First-principles data

HSE06 gives KCO2H (Cmcm) (-1% biaxial strain in the (100) plane) an onset of strong absorption (10 per μm) of 7.319 eV, a reflectance at 589 nm of 3.817 %, a refractive index at 589 nm of 1.486, an extinction coefficient at 589 nm of 0.000, a refractive index at 193 nm of 1.677 and an extinction coefficient at 193 nm of 0.002.
GFN1-xTB (tight binding) predicts that In8P7Sb (P-4m2) (on the lattice of In8As7Sb) has a bulk modulus of 49 GPa.
GGA-PBEsol gives BaCaFeN2 (C2/m) a formation energy of -0.70 eV/atom.
r²SCAN predicts that USbSe (P4/nmm) has a formation energy of -1.22 eV/atom.
r²SCAN gives Ti3Te (Pm-3n) (-1% uniaxial strain along [001]) a density of 6.509 g/cm³, a mean distance to the nearest neighbour of 2.652 Å, a shortest distance from Te to its first shell of neighbours of 2.878 Å, a longest distance from Te to its first shell of neighbours of 2.901 Å and a mean transverse strain of 0.273 %.
PBEsol+DMFT predicts that MnIr4CuAl2 (P4/mmm) (on the lattice of MnIr4CuGa2) has a largest lasting moment of a d shell in the paramagnet of 3.602 μB and a largest instantaneous moment of a d shell of 3.769 μB.
revPBE0 gives C5H4N2O3Se2 (P-1) (at 3 GPa) a calculated smallest direct gap of 3.789 eV.
HSE06 gives Hf2ZrVSe8 (C2/m) a calculated band gap of 0.00 eV.